Calculated properties

r²SCAN+rVV10 gives triclinic C20H13ClO3 (#2) a nearest-neighbour bond length d(C–H) of 1.08 Å, a nearest-neighbour bond length d(C–O) of 1.21 Å, a minimum C–C interatomic distance of 1.39 Å and a nearest-neighbour bond length d(C–Cl) of 1.73 Å. DFT (r2SCAN) gives monoclinic PdAg2Sn4 (#12) a nearest-neighbour bond length d(Pd–Sn) of 2.69 Å and a minimum Ag–Ag interatomic distance of 2.85 Å. DFT (r2SCAN) predicts that monoclinic La3PdGa3 (#12) has a minimum Ga–Ga interatomic distance of 2.46 Å, a nearest-neighbour bond length d(Pd–Ga) of 2.62 Å, a nearest-neighbour bond length d(La–Ga) of 3.12 Å and a nearest-neighbour bond length d(La–Pd) of 3.17 Å. DFT (r2SCAN) predicts that monoclinic Sc2Ga3Si2 (#12) has a minimum Si–Si interatomic distance of 2.30 Å, a nearest-neighbour bond length d(Ga–Si) of 2.52 Å and a nearest-neighbour bond length d(Sc–Si) of 2.75 Å.